Simulation summary

LAK ΔSCF on r2SCAN geometries predicts that a Ga atom (neighbours O at 1.83, 1.85 and 1.90 Å; H at 1.57 Å; nearest metal Ga at 3.04 Å; 1.57 Å from the defect) at an O vacancy holding one H (charge -1; as H on metal; the missing O was bonded to 2 In and 2 Ga; nearest metals In at 1.9 Å, Ga at 1.9 Å, Ga at 2.1 Å, In at 2.6 Å and Ga at 3.5 Å) in amorphous ternary oxide containing indium and gallium in a mole ratio of 2 to 1 (remark: not checked against measurements; a learned potential made the glass; metals trap two of the electrons, and in HSE06 such forms are almost never as stable as charge +1; without the cell's charged background, about 0.2 eV higher per unit of positive charge) has a core-level Ga 2p binding-energy shift (relative to its element's mean in the defect-free film) of 0.13 eV. HSE06 ΔSCF on r2SCAN geometries gives a Ga atom (neighbours O at 1.86, 1.91, 2.10 and 2.22 Å; H at 1.55 Å; nearest metal Ga at 2.90 Å; 1.55 Å from the defect) at an O vacancy holding two H (charge +2; as one H on metal and a hydroxyl; the missing O was bonded to 2 In and 1 Ga; nearest metals Ga at 1.9 Å, In at 2.7 Å, Ga at 3.0 Å, Ga at 3.2 Å and In at 3.4 Å) in amorphous ternary oxide containing indium and gallium in a mole ratio of 1 to 2 (remark: not checked against measurements; a learned potential made the glass; without the cell's charged background, about 0.2 eV higher per unit of positive charge) a core-level Ga 2p binding-energy shift (relative to its element's mean in the defect-free film) of 0.12 eV. r2SCAN ΔSCF gives a Ga atom (neighbours O at 1.83, 1.85 and 1.96 Å; H at 1.59 Å; nearest metal Ga at 2.86 Å; 1.59 Å from the defect) at an O vacancy holding two H (charge +2; as one H on metal and a hydroxyl; the missing O was bonded to 1 In and 2 Ga; nearest metals Ga at 1.8 Å, In at 2.2 Å, Ga at 2.5 Å, Ga at 3.4 Å and Ga at 3.8 Å) in amorphous multicomponent oxide with In, Ga and Zn cations in a mole ratio of 2:3:1 (remark: not checked against measurements; a learned potential made the glass; without the cell's charged background, about 0.2 eV higher per unit of positive charge) a core-level Ga 2p binding-energy shift (relative to its element's mean in the defect-free film) of 0.51 eV. HSE06 ΔSCF on r2SCAN geometries predicts that a Ga atom (neighbours O at 1.81, 1.84 and 1.91 Å; H at 1.54 Å; nearest metal Zn at 3.03 Å; 1.54 Å from the defect) at an O vacancy holding one H (charge +1; as H on metal; the missing O was bonded to 2 Ga and 1 Zn; nearest metals Ga at 2.1 Å, Zn at 2.4 Å, Ga at 2.5 Å, Ga at 2.6 Å and Zn at 3.2 Å) in amorphous ternary oxide containing gallium and zinc in a mole ratio of 2 to 1 (remark: not checked against measurements; a learned potential made the glass; without the cell's charged background, about 0.2 eV higher per unit of positive charge) has a core-level Ga 2p binding-energy shift (relative to its element's mean in the defect-free film) of 0.04 eV. LAK ΔSCF on r2SCAN geometries gives a Ga atom (with a share of the trapped electrons; neighbours O at 1.89, 1.90 and 1.93 Å; nearest metal Ga at 2.52 Å; 4.05 Å from the defect) at an O vacancy holding one H (charge -1; as H on metal; the missing O was bonded to 3 Ga; nearest metals Ga at 2.0 Å, Ga at 2.0 Å, Ga at 2.6 Å, Ga at 2.7 Å and Ga at 3.0 Å) in non-crystalline Ga<sub>2</sub>O<sub>3</sub> (remark: not checked against measurements; a learned potential made the glass; metals trap two of the electrons; without the cell's charged background, about 0.2 eV higher per unit of positive charge) a core-level Ga 2p binding-energy shift (relative to its element's mean in the defect-free film) of -0.74 eV. PBEsol ΔSCF on HSE06 geometries gives a Ga atom (bonded to 3 N at 1.94 Å; 2.0 Å from the defect's centre; 6.1 Å into the Al0.25Ga0.75N from the interface at the N face (000-1) of GaN) at an N vacancy (charge +1; 6.1 Å into the Al0.25Ga0.75N from the interface at the Ga face (0001) of GaN) in a stack of epitaxial Al<sub>0.25</sub>Ga<sub>0.75</sub>N on GaN(0001) with no misfit strain relaxation (remark: atoms' shifts narrowly missed their lab check; one small model of the interface; the alloy is an ordered stand-in) a core-level Ga 2p binding-energy shift (relative to the same atom without the defect) of 0.47 eV, an initial-state part of the Ga 2p shift (relative to the same atom without the defect) of 0.88 eV and a final-state (screening) part of the Ga 2p shift (relative to the same atom without the defect) of -0.41 eV. r2SCAN ΔSCF gives a Ga atom (with a share of the trapped electrons; neighbours O at 1.87, 1.90 and 1.93 Å; nearest metal Ga at 2.71 Å; 1.58 Å from the defect) at an O vacancy (charge 0; the missing O was bonded to 2 Ga and 1 Zn; nearest metals Ga at 1.2 Å, Ga at 1.6 Å, Zn at 2.1 Å, Zn at 2.8 Å and Ga at 3.2 Å) in amorphous Ga-Zn oxide (Ga:Zn = 1:1) (remark: not checked against measurements; a learned potential made the glass) a core-level Ga 2p binding-energy shift (relative to its element's mean in the defect-free film) of -0.19 eV. LAK ΔSCF on r2SCAN geometries gives a Ga atom (with a share of the trapped electrons; neighbours O at 1.90, 1.90, 1.93 and 1.95 Å; nearest metal In at 2.96 Å; 1.85 Å from the defect) at an O vacancy (charge 0; the missing O was bonded to 3 In and 1 Ga; nearest metals In at 1.7 Å, Ga at 1.8 Å, In at 2.2 Å, In at 2.6 Å and Ga at 3.0 Å) in amorphous ternary oxide containing indium and gallium in a mole ratio of 1 to 1 (remark: not checked against measurements; a learned potential made the glass) a core-level Ga 2p binding-energy shift (relative to its element's mean in the defect-free film) of -0.63 eV.